Calculated properties

Crystal  Symmetry  Theory  Result  measured
YInSe2  R-3m  r²SCAN+rVV10  theoretical density 5.36 g/cm³; decomposition energy ΔE_d (compound minus competing phases) 33 meV/atom; cohesive energy (E_coh) 4.60 eV atom⁻¹  -
CaMgAu  Pnma  DFT (r2SCAN)  theoretical density 6.15 g/cm³; decomposition energy ΔE_d (compound minus competing phases) -46 meV/atom; cohesive energy (E_coh) 3.09 eV atom⁻¹; density of states at the Fermi level 0.47 per eV per atom  -
orthorhombic Nd5CoTe2  Pbam  DFT (r2SCAN)  theoretical density 7.37 g/cm³; decomposition energy ΔE_d (compound minus competing phases) 1 meV/atom; density of states at the Fermi level 0.76 per eV per atom  -
gamma-Fe2WO6  -  r²SCAN+U  theoretical density 6.82 g/cm³; decomposition energy ΔE_d (compound minus competing phases) 10 meV/atom  -
tetragonal Y4P3S  I4/mmm  r²SCAN+rVV10  theoretical density 4.48 g/cm³; decomposition energy ΔE_d (compound minus competing phases) -1 meV/atom; cohesive energy (E_coh) 5.95 eV atom⁻¹; density of states at the Fermi level 0.20 per eV per atom  -
trigonal Mg3Nb6O11  P-3m1  r²SCAN+U  theoretical density 5.66 g/cm³; decomposition energy ΔE_d (compound minus competing phases) -18 meV/atom  -
tetragonal Zr6PdZn  I4/mmm  DFT (r2SCAN)  theoretical density 7.14 g/cm³; decomposition energy ΔE_d (compound minus competing phases) 31 meV/atom; cohesive energy (E_coh) 5.20 eV atom⁻¹; density of states at the Fermi level 0.59 per eV per atom  -
monoclinic BaGaAlO4  C2  DFT (r2SCAN)  theoretical density 4.60 g/cm³; decomposition energy ΔE_d (compound minus competing phases) 14 meV/atom; cohesive energy (E_coh) 5.71 eV atom⁻¹  -
monoclinic MgZr5N6  C2/m  DFT (r2SCAN)  theoretical density 6.62 g/cm³; decomposition energy ΔE_d (compound minus competing phases) 17 meV/atom; cohesive energy (E_coh) 6.75 eV atom⁻¹; density of states at the Fermi level 0.26 per eV per atom  -
monoclinic magnesium gallium sulfide  C2/c  DFT (r2SCAN)  theoretical density 3.29 g/cm³; decomposition energy ΔE_d (compound minus competing phases) -17 meV/atom; cohesive energy (E_coh) 3.83 eV atom⁻¹  -
CaCu2SiSeS3  Cm  DFT (r2SCAN)  theoretical density 3.78 g/cm³; decomposition energy ΔE_d (compound minus competing phases) 48 meV/atom; cohesive energy (E_coh) 4.19 eV atom⁻¹  -
monoclinic Sn5Se6  C2/m  vdW-DF-cx  theoretical density 5.98 g/cm³; decomposition energy ΔE_d (compound minus competing phases) 24 meV/atom; density of states at the Fermi level 0.36 per eV per atom  -
orthorhombic Ho2TeSe2  Immm  hybrid DFT (HSE06)  theoretical density 6.47 g/cm³; decomposition energy ΔE_d (compound minus competing phases) 12 meV/atom  -
CdI2-type zirconium(IV) selenide  -  r²SCAN+rVV10  theoretical density 5.38 g/cm³; decomposition energy ΔE_d (compound minus competing phases) -127 meV/atom; cohesive energy (E_coh) 5.36 eV atom⁻¹  density 5.48 g/cm³ (hexagonal), cohesive energy 5.09 eV per atom (heats of formation)
trigonal Ba6Rh2Ag  P-31m  DFT (r2SCAN)  theoretical density 4.68 g/cm³; decomposition energy ΔE_d (compound minus competing phases) 21 meV/atom; cohesive energy (E_coh) 3.10 eV atom⁻¹; density of states at the Fermi level 0.64 per eV per atom  -
anti-CdI2-type ditantalum carbide  -  DFT (r2SCAN)  theoretical density 15.01 g/cm³; cohesive energy (E_coh) 8.49 eV atom⁻¹; density of states at the Fermi level 0.21 per eV per atom  density 15 g/cm³; Ta2C (hexagonal): cohesive energy 8.58 eV per atom (atomization energy from thermochemical data at 298 K)